DFT results

- oxygen vacancy in amorphous indium–gallium–zinc oxide (In:Ga:Zn atomic ratio 2:1:1), model 3 (171 atoms/cell): HISS + transition-state theory with r2SCAN prefactors (remark: a learned potential made the glass; not checked against measurements) log10 of the diffusion pre-exponential factor D_0 in cm²/s, charge state +2, 100 to 400 °C 0.3